First-principles data

crystal	space group	case	theory	result
Mn4Co8Ga3Ge	R-3m	-	r2SCAN	mean atomic volume 11 A^3/atom
K2PtIn	R3m	interstitial H	r2SCAN	H–host binding energy for a single guest atom 0.25 eV; volume change on inserting one H atom 10.8 Å^3; Δμ_tot of the cell upon incorporation of a single H atom 0.00 μ_B
Pd2Cu3	P4/mmm	(001) surface	r2SCAN	γ_surf 1.8 J/m2
Fe6BP	C2	(10-1) face	RPBE	RPBE molecular adsorption energy of N2 -0.36 eV
SrCu4As2	R-3m	-	PBEsol	ρ 7.12 g/cc; energy relative to competing phases 39 meV atom⁻¹; electronic DOS g(E_F) 0.26 per eV per atom
Ba6Nb5S17	P1	-	r2SCAN	ΔH_f -1.7 eV/atom
Ca7Pd8GaTe8O48	P1	-	r2SCAN	ΔH_f -1.4 eV/atom
BiRhSe	P213	-	r2SCAN	ΔH_f -0.5 eV/atom